First-principles data

crystal & space group & case & theory & remark & formation energy E$_{f}$ [eV] \\
\hline
Sn$_{3}$Zn$_{6}$Ba$_{2}$ & P31m & point defect V$_\text{Zn}$[0] (7-fold site), 33 atoms per supercell, pure elements as reference & HSE06 & doubtful: it includes the strain energy of another functional's geometry & 1.02 \\